Simulation summary

formula; case; method; work function φ [eV]
MgPtIn; (100) film, thickness ≈ 14 Å, Sn substituted for the outermost In; r2SCAN; 4.1